DFT results

Cu4CdZnO6 [Pmm2, orthorhombic] was studied in DFT-HSE06, where its density of states within about 0.4 eV of the Fermi level equals 0.217 states/eV per atom.
Within DFT-PBEsol, ZrCaP2 [R-3m, rhombohedral] (remark: without LO-TO splitting) is found to have a top optical phonon of 327 cm-1.
Within PBEsol+DMFT, AlNi2Ti [Fm-3m, cubic] is found to have a computed band gap of 0.00 eV. Experiment gives it a band gap of 0 eV (Heusler, a metal, no gap).
Cu5Co4 [I4/mmm, tetragonal] (on the lattice of Co4Pt5) was studied in DFT-PBEsol (remark: without LO-TO splitting), where its top optical phonon equals 181 cm-1.
Sc3Te2Se [P-3m1, trigonal] was studied in LDA (VWN), where its density of states within about 0.2 eV of the Fermi level equals 0.771 states/eV per atom.
Within PET-MAD-S 1.6 (machine-learned potential), RuTi4 [I4/m, tetragonal] is found to have a bulk modulus of 131 GPa.
MgCaGe [P4/nmm, tetragonal] was studied in optPBE-vdW (remark: without LO-TO splitting), where its top optical phonon equals 284 cm-1.
MoCrTa4Ti4 [P-1, triclinic] (-3.6% biaxial strain in the (001) plane) was studied in PET-MAD-S 1.6 (machine-learned potential), where its volume equals 16.1 Å³/atom.
ordered SnSe0.5S1.5 [R-3m, rhombohedral] (+1.2% biaxial strain in the (0001) plane) was studied in DFT-HSE06, where its computed band gap equals 1.55 eV.
InZnCaBa [F-43m, cubic] was studied in optB88-vdW, where its energy of formation equals -0.37 eV/atom.
Zr2SiN [R-3m] was studied in r²SCAN+rVV10, where its density of states within about 0.2 eV of the Fermi level equals 0.486 states/eV per atom and its mean Fermi velocity equals 5.568 10⁵ m/s.
Au3SbSe4 [I-42m] was studied in DFT-PBEsol, where its volume equals 26.4 Å³/atom.